[r2SCAN] ZnO, nitrogen substitutional on oxygen paired with a lithium interstitial defect, charge 0, Cs symmetry, local vibrational mode: the 4th highest of 6 (remark: may lie within the host's longitudinal optical band): kinetic energy distribution (KED) fraction for the Li atom in the defect = 0.36, KE(O)/KE(mode) for O at 1.91 Å from defect Li (higher ratio of 2 such atoms) = 0.13, KE(O)/KE(mode) for O at 1.91 Å from defect Li (lower ratio of 2 such atoms) = 0.12, kinetic energy distribution (KED) fraction for the N atom in the defect = 0.04, vibration angle of the defect's Li atom with respect to the c-axis = 89 deg
[r2SCAN] GaN, sulfur substitutional on nitrogen paired with the gallium vacancy, charge -2, Cs symmetry, local vibrational mode: the highest of 4, mainly a stretch of Ga-S, in a phonon gap: kinetic energy distribution (KED) fraction for the S atom in the defect = 0.48, normalised kinetic energy distribution (KED) weight of the N atom contributing more to the mode out of 2 nearby = 0.13, fractional contribution to the mode kinetic energy from a Ga neighbour 2.24 Å away from the S of the defect = 0.09, normalised kinetic energy distribution (KED) weight of the N atom contributing less to the mode out of 2 nearby = 0.05, kinetic energy fraction of the mode localized on a Ga atom near the defect = 0.03, fractional contribution to the mode kinetic energy from a Ga neighbour 2.26 Å away from the S of the defect = 0.02
[r2SCAN] Ge, aluminum at a substitutional site paired with a hydrogen interstitial defect, at the measured lattice, charge 0, Cs symmetry, local vibrational mode: the 2nd highest of 5, a bend or wag of H across its bonds to Ge and Al (remark: the cell may be too small; less sure, as it changed much with one k-point): kinetic energy distribution (KED) fraction for the H atom in the defect = 0.85, kinetic energy distribution (KED) fraction for the Al atom in the defect = 0.10, fractional contribution to the mode kinetic energy from a Ge neighbour 1.59 Å away from the H of the defect = 0.04, angular deviation from ⟨111⟩ of the motion of the hydrogen atom in the defect = 22 deg
[r2SCAN] C [Fd-3m], Sn on C's site next to interstitial C, charge -1, Cs symmetry, local vibrational mode: the 3rd highest of 5 found about its light atoms, mostly of atoms other than the defect's C (remark: the defect has a further local mode, which wasn't calculated): proportion of the vibrational mode's kinetic energy localised on one carbon atom 1.39 Å from the defect's carbon = 0.43, mode kinetic energy fraction on the top contributor of 4 nearby C atoms = 0.25, squared amplitude of the normalised mass-weighted eigenvector on a nearby C atom (2nd largest value among 4 such atoms) = 0.17, proportion of the vibrational mode's kinetic energy localised on one carbon atom 1.32 Å from the defect's carbon = 0.06, squared amplitude of the normalized mass-weighted eigenvector on a nearby C atom (3rd largest value among 4 such atoms) = 0.02, modal KE fraction (nearby C, 4th highest value of 4) = 0.02
[r2SCAN] InP, magnesium substitutional on indium paired with a hydrogen interstitial defect, charge 0, C3v symmetry, local vibrational mode: the 5th highest of 8, mostly of atoms other than the defect's H and Mg, in a phonon gap (remark: the cell may be too small): largest single-atom fractional contribution to the mode kinetic energy among the 3 P neighbors 2.46 Å away from the Mg of the defect = 0.27, 2nd largest fractional contribution to the mode kinetic energy among the 3 P neighbours 2.46 Å away from the Mg of the defect = 0.24, fraction of the mode's kinetic energy on a P atom 2.46 Å from the defect's Mg atom (3rd largest fraction among 3 such atoms) = 0.23, normalised kinetic energy distribution (KED) weight of the In atom contributing more to the mode out of 2 nearby = 0.03, normalised kinetic energy distribution (KED) weight of the In atom contributing less to the mode out of 2 nearby = 0.03
[r2SCAN] MgO, boron substitutional on magnesium paired with a gallium substitutional on magnesium, charge +2, Cs symmetry, local vibrational mode: the 3rd highest of 4, mostly of atoms other than the defect's B: KE(O)/KE(mode) for O at 1.41 Å from defect B (maximum over 3 such atoms) = 0.32, KE(O)/KE(mode) for O at 1.41 Å from defect B (2nd highest ratio of 3 such atoms) = 0.31, fraction of the mode's kinetic energy on an O atom 1.41 Å from the defect's B (3rd largest fraction among 3 such atoms) = 0.31, kinetic energy distribution (KED) fraction for the B atom in the defect = 0.04
[r2SCAN] wurtzite BeO, oxygen vacancy paired with a hydrogen interstitial defect, charge +1, C3v symmetry, local vibrational mode: the highest of 2, 2-fold degenerate (remark: the H fills the vacancy; may lie within the host's longitudinal optical band): kinetic energy distribution (KED) fraction for the H atom in the defect = 0.72, fractional contribution to the mode kinetic energy from a Be neighbour 1.90 Å away from the H of the defect = 0.03, fractional contribution to the mode kinetic energy from a Be neighbour 1.78 Å away from the H of the defect = 0.02
[r2SCAN] ZrHfO4 [Pc, #7], lanthanum substitutional on zirconium paired with a hydrogen interstitial defect, polar orthorhombic phase, Hf and Zr in alternate (001) planes, charge 0, C1 symmetry, local vibrational mode: the highest of 2, mainly a stretch of O-H: kinetic energy distribution (KED) fraction for the H atom in the defect = 0.94, squared amplitude of the normalised mass-weighted eigenvector on one O atom at a distance of 0.97 Å from the defect H = 0.06
[r2SCAN] rutile GeO2 [P42/mnm], vacancy of Ge next to interstitial H, charge -3, Cs symmetry, local vibrational mode: the highest of 2, mainly a stretch of O-H: kinetic energy distribution (KED) fraction for the H atom in the defect = 0.94, squared amplitude of the normalised mass-weighted eigenvector on one O atom at a distance of 0.99 Å from the defect H = 0.06, vibration angle of the defect's H atom with respect to the c-axis = 26 deg